DFT results

rev-vdW-DF2 run on the reaction Ru(tmm)* + O* → Ru* + CH2C(CH2)CH2O* on Ru(10-11), tmm: trimethylenemethane (remark: the saddle is only one stage's, and another may be higher; DFT didn't follow the whole path) finished: Ru-C distance in the transition state (breaking bond) = 2.09 Å, C-O distance in the transition state (forming bond) = 1.96 Å, magnitude of the transition state's imaginary frequency (rigid slab) = 411 cm-1, net Bader charge on the adsorbate in the transition state = -0.86 e, zero-point correction to the forward barrier = -0.02 eV